Calculated properties

| compound | case | functional | remark | tungsten 4f7/2 electron binding energy below the Fermi level after calibration against a single experimental peak [eV] | W 4f7/2 core-level shift with respect to the substrate line [eV] |
|---|---|---|---|---|---|
| adsorbate-free W (110) facet | surface W atom (bonded to 10 W, and to N of the adsorbate; 0.1 Å above the adsorbate-free surface's top heavy atom) beside intact adsorbed SiMe3(NHSiMe3), coverage 0.88 per nm² | PBEsol ΔSCF on r2SCAN+rVV10 geometries | its lab check passed, but had no case like this; at best metastable, as a reacted form is lower | 31.34 | -0.05 |